A (110) slab of VO₂(R) (6.4 Å film) was studied in DFT-HSE06, where its E_vac − E_VBM equals 7.12 eV.
W substituting for vanadium in LaVO₄ (P2₁/c) (1 in 4) was studied in DFT-HSE06, where its unit-cell parameter a equals 6.806 Å, its b-axis lattice constant equals 7.291 Å, its c equals 8.172 Å, its mean dopant-site bond length (CN = 4) equals 1.796 Å and its ΔV/V (per-atom volumes) equals 1.177 %.
Within AM05, CoAl₄ (I4/mmm) is found to have a N(E) within ~0.4 eV of E_F of 0.436 states/eV per atom.
A neutral Al vacancy (next to 4 Al, 4 Ir and 4 Pt) in IrPt2Al3 (I4/mmm) (24-atom cell) was studied in r2SCAN+D3(BJ)+SOC (remark: doubtful), where its N(E) within ~0.4 eV of E_F equals 0.220 states/eV per atom.
Rb2WF4Cl2 (C2/m) was studied in PET-MAD-S 1.6 (machine-learned potential), where its heat of formation equals -2.42 eV atom⁻¹.
Within DFT-r2SCAN, a (110) slab of RuCo₄Ni (Amm2) (6.4 Å film) is found to have a γ_surf of 2.58 J/m^2.
Within DFT-r2SCAN, MnCo4Ga5 (P4/mmm) is found to have a N(E) within ~0.2 eV of E_F of 0.498 states/eV per atom, a spin polarization around the Fermi energy of 21.27 % and a maximum local spin moment of 3.286 μ_B.
A (100) surface slab of Sr₂Pd₂Bi₃ (about 11 Å thick (on the ordered crystal's own axes)) was studied in DFT-r2SCAN, where its N(E) within ~0.2 eV of E_F equals 0.281 states/eV per atom.
Fe substituting for W in Ba2WO5 (Pnma) (1 in 4) was studied in PBEsol+DMFT, where its maximum PM-phase persistent d-shell moment equals 2.438 μ_B and its largest instantaneous d-shell magnetic moment equals 2.823 μ_B.
Sc₂Ru₃Ni (R3̄m) was studied in vdW-DF-cx, where its N(E) within ~0.4 eV of E_F equals 0.859 states/eV per atom.
Mn substituting for Al in MgAl₂O₄ spinel (1 in 16) was studied in DFT-r2SCAN, where its substitutional energy equals 3.56 eV.
Within DFT-r2SCAN, Mn₄OsSi (P2/m) is found to have a N(E) within ~0.4 eV of E_F of 0.730 states/eV per atom, a spin polarization around the Fermi energy of -2.61 % and a maximum local spin moment of 3.316 μ_B.
Within DFT-r2SCAN, a (11-20) film of TiMoC (about 8 Å thick, with Al for the outermost Ti) is found to have a theoretical band gap of 0.00 eV.
A (101) slab of Nb₄Sn₃ (I4/mmm) (10.6 Å film) was studied in DFT-PBEsol, where its γ_surf equals 1.96 J/m^2.
Within vdW-DF2, Si substituting for Sb in Hf₂Sb (I4/mmm) (1 in 16) (remark: doubtful: it includes the strain energy of another functional's geometry) is found to have a substitutional energy of -0.01 eV.
Within DFT-HSE06, the (010) surface of Ir2Si (Pnma) (4.0 Å film) is found to have a WF of 5.15 eV.
Within DFT-r2SCAN, a (100) slab of Ca₂Ni₂Ge (C2/c) (8.9 Å film) is found to have an average nearest-neighbor distance ⟨d_NN⟩ of 2.520 Å, a slab thickness between the outermost nuclei of 7.655 Å and a shortest interatomic distance of 2.301 Å.
A (100) slab of CaPd₂SiP (I4mm) (8.2 Å film) was studied in DFT-HSE06, where its theoretical band gap equals 0.00 eV.
SrMg6In2 (P4/mmm) was studied in MS-B86bl, where its volume equals 26.6 Å³/atom.
Within DFT-HSE06, a neutral missing Li atom in NaLiSiH₆ (P312) (72-atom cell, from the pure elements) (remark: doubtful: it includes the strain energy of another functional's geometry) is found to have a defect formation enthalpy ΔH_f of 3.95 eV.
Within DFT-PBEsol, a (010) surface slab of Hf₂CuGe (about 8 Å thick (on the ordered crystal's own axes)) is found to have a N(E) within ~0.2 eV of E_F of 0.749 states/eV per atom.
Within DFT-PBEsol, a neutral Ni vacancy in PtNi2B (Cmcm) (24-atom cell, from the pure elements) is found to have a defect formation enthalpy ΔH_f of 1.22 eV.
Within DFT-PBEsol, a neutral N vacancy (site 3 of 5) in Sc2In2GaN5 (R3m) (30-atom cell) is found to have an average outward movement of the atoms coordinating the defect site of 0.029 Å and a maximum displacement of a host atom from its unrelaxed position of 0.104 Å.
Ti6NbMoC4 (R3m) was studied in HLE17, where its N(E) within ~0.4 eV of E_F equals 0.826 states/eV per atom.